Crystal & Symmetry & Case & Theory & Remark & Workfunction [eV] \\
\hline
NiCa6Sb2 & P-62m & (10-10) surface plane, d_slab = 21.4 Å & LDA & - & 3.0 \\
Ni6Sc2B & Fm-3m & (1 1 1) surface plane, d_slab = 8.6 Å & HSE06 & - & 4.3 \\
Al2La3Mg & P4/mmm & (1 1 0) surface plane, d_slab = 5.3 Å & WC & - & 1.9 \\
Zr2TaSi2 & P4/mbm & (100) surface, 13.7 Å film & r2SCAN+SOC & - & 3.7 \\
AgCaGe2 & - & (010) slab, thickness: approx. 8 Å, indexing: ordered cell & HSE06 & - & 4.1 \\
V4Fe5Al & P4/mmm & (110) surface, 4.0 Å film & r2SCAN+rVV10 & doubtful & 4.5 \\
In2Mg5Sr & Immm & (0 1 0) surface plane, d_slab = 8.7 Å & HSE06 & - & 3.4 \\
Bi2RhY & P4/nmm & (1 0 0) surface plane, d_slab = 6.8 Å & LDA & - & 4.2 \\
CrV4Ti & C2/m & (0 1 0) surface plane, d_slab = 8.3 Å & r2SCAN & - & 4.6 \\
Ca & - & (0001) slab, approximately 13 Å thick, with Sr on the outermost Ca sites & EV93 & - & 2.8 \\
RhCoCu2Al6 & P3m1 & (11-20) surface, 8.1 Å film & r2SCAN & - & 4.7 \\
NiCoRu & Pmm2 & (0 1 0) surface plane, d_slab = 5.3 Å & r2SCAN & doubtful & 4.7 \\
MoV2Nb8 & C2/m & (1 1 0) surface plane, d_slab = 8.7 Å & vdW-DF3-opt2 & - & 4.2 \\
AlZn2SrSi & I4mm & (1 0 0) surface plane, d_slab = 10.6 Å & r2SCAN+D3(BJ) & - & 3.5 \\
half-Heusler BiPdGd & - & (1 1 0) surface plane, d_slab = 11.8 Å & PBEsol+U & - & 3.7 \\
Zn3Zr2Hf & P4/mmm & (1 1 0) surface plane, d_slab = 9.3 Å & AM05 & - & 3.4 \\